compound & space group & functional & remark & result \\
\hline
Li4TaCo3O8 & R-3m & LAK & - & largest local spin magnetic moment μ$_{spin}$ 2.826 μ_B \\
MnTiS$_4$ & P2$_1$/c & LDA & doubtful & atomic volume 15.1 A^3/atom \\